Simulation summary

compound & case & functional & result \\
\hline
zircon (O4SiZr) & Mo_Si center & HSE06 hybrid DFT & distance from the Mo atom to its nearest neighbour, O (charge +2) 1.73 Å; displacement of the Mo atom from the lattice site (charge +2) 0.00 Å; distance from the Mo atom to its nearest neighbour, O (charge +1) 1.78 Å; displacement of the Mo atom from the lattice site (charge +1) 0.00 Å; distance from the Mo atom to its nearest neighbour, O (charge 0) 1.84 Å; displacement of the Mo atom from the lattice site (charge 0) 0.00 Å \\
monoclinic O2Zr & Mo_i center & r2SCAN meta-GGA & distance from the Mo atom to its nearest neighbour, O (charge -1) 2.12 Å \\